Hf2Se3 (space group R-3) by r²SCAN -> formation energy from the elements -1.44 eV per atom
InAl5SbAs5 (space group Pm) by GGA-PBEsol -> formation energy from the elements -0.32 eV per atom
GaIn3Se3Te (space group Pm), ultrathin sheet, 1 layer thick by r2SCAN+D3(BJ) -> formation energy from the elements -0.54 eV per atom
GeSi5 (space group R32) by GGA-PBEsol -> formation energy from the elements 0.02 eV per atom
Fe2NiPd3 (space group C2/m) by HSE (remark: doubtful: it includes the strain energy of another functional's geometry) -> formation energy from the elements -0.32 eV per atom
Pd13Sn2 (space group P-1) by r²SCAN -> formation energy from the elements -0.30 eV per atom
C2GeSiSn4 (space group Pm) by r²SCAN -> formation energy from the elements 0.62 eV per atom
ScCrO3 (space group Pnma) by HSE (remark: not the ground state) -> formation energy from the elements -3.03 eV per atom
Cu2Ni3Pt2Rh (space group C2/m) by GGA-PBEsol -> formation energy from the elements -0.04 eV per atom
CoFe3Ta2 (space group P63/mmc) by HSE (remark: doubtful: it includes the strain energy of another functional's geometry) -> formation energy from the elements -0.04 eV per atom
As3Be2SbSiSn (space group P1) by LDA (remark: doubtful: it includes the strain energy of another functional's geometry) -> formation energy from the elements -0.10 eV per atom
Co3Ru2 (space group C2/m) by HSE (remark: doubtful: it includes the strain energy of another functional's geometry) -> formation energy from the elements 0.04 eV per atom